DFT results

4H-CdI2, 2D form, 3-layer / LDA / hole mass (harmonic mean over directions): 0.555 m_e
ellisite (Tl3AsS3) (space group R3m) / PBE / hole mass (harmonic mean over directions): 0.989 m_e
rhombohedral ordered In2Si0.5Ge1.5O7 (space group R-3m) / PBE (remark: doubtful) / hole mass (harmonic mean over directions): 3.940 m_e
monoclinic MnZnCl4 (space group C2/m), 2D form, 1 layer thick / vdW-DF (remark: doubtful) / hole mass (harmonic mean over directions): 1.479 m_e
monoclinic InZnSiN3 (space group Cc) / PBE / hole mass (harmonic mean over directions): 0.817 m_e
monoclinic Li3Al2GaO6 (space group C2/m) / r²SCAN+D3(BJ)-ATM / hole mass (harmonic mean over directions): 1.335 m_e / shear modulus (Hill average): 107.6 GPa / Young's modulus (Hill average): 262.1 GPa / highest zone-centre vibration of the computed cell: 680.6 cm⁻¹ / energy of mixing from LiAlO2 and LiGaO2 in the R-3m structure: 7.906 meV/atom / Poisson's ratio (Hill average): 0.218
Al2TaNbO8 (space group Cm) / PBEsol / hole mass (harmonic mean over directions): 2.779 m_e / shear modulus (Hill average): 79.92 GPa / Young's modulus (Hill average): 210.2 GPa / highest zone-centre vibration of the computed cell: 935.0 cm⁻¹ / energy of mixing from AlTaO4 and AlNbO4 in the C2/m structure: 0.169 meV/atom / Poisson's ratio (Hill average): 0.315
trigonal Cu6Br5Cl (space group P31m) / PBE / hole mass (harmonic mean over directions): 0.556 m_e / energy of mixing from CuCl and CuBr in the P63mc structure: 1.825 meV/atom
monoclinic Y2TiNiO6 (space group P21/c) / RPBE (remark: doubtful) / hole mass (harmonic mean over directions): 1.178 m_e
Al5InP6 (space group Cm) / PBEsol / hole mass (harmonic mean over directions): 0.320 m_e
tetragonal ordered Ga0.8Al0.2P (space group I-4m2) / PBE / hole mass (harmonic mean over directions): 0.230 m_e
rhombohedral ordered ScIn0.5Ga0.5O3 (space group R3) / PBE (remark: doubtful) / hole mass (harmonic mean over directions): 1.536 m_e
Be3ZnO4 (space group Amm2) / PBE / hole mass (harmonic mean over directions): 1.305 m_e
monoclinic ordered W0.5Mo0.5S2 (space group Cm) / LDA / hole mass (harmonic mean over directions): 0.634 m_e
monoclinic ordered Cd0.5Hg0.5Br2 (space group C2/m), 2D form, 1 layer thick / PBEsol+D3(BJ) (remark: doubtful) / hole mass (harmonic mean over directions): 0.829 m_e
α-CsPbI3 / PBE+D3(BJ) / hole mass (harmonic mean over directions): 0.130 m_e
tetragonal ordered Ba0.25Ca0.75FCl (space group I4mm) / r2SCAN (remark: doubtful) / hole mass (harmonic mean over directions): 1.745 m_e
In2Ga2SSe3 (space group Cm), sheet, 2 layers / PBE+D3(BJ) / hole mass (harmonic mean over directions): 2.366 m_e
cubic Ba4TiSn3O12 (space group Im-3m) / PBE (remark: doubtful) / hole mass (harmonic mean over directions): 1.061 m_e
trigonal ZrSSe (space group P3m1), 2D form, 3-layer / rev-vdW-DF2 / hole mass (harmonic mean over directions): 0.211 m_e
monoclinic Mg6S2Se3Te (space group Pm) / PBEsol / hole mass (harmonic mean over directions): 0.528 m_e
cubic Y4CaCdSe8 (space group F-43m) / PBEsol / hole mass (harmonic mean over directions): 0.492 m_e / shear modulus (Hill average): 12.73 GPa / Young's modulus (Hill average): 35.43 GPa / highest zone-centre vibration of the computed cell: 231.1 cm⁻¹ / energy of mixing from Y2CaSe4 and Y2CdSe4 in the Fd-3m structure: 2.628 meV/atom
orthorhombic Sb2Se3 (space group Pnma), 2D form, 4-layer / LDA / hole mass (harmonic mean over directions): 0.368 m_e
GeSe, sheet / r2SCAN / hole mass (harmonic mean over directions): 0.184 m_e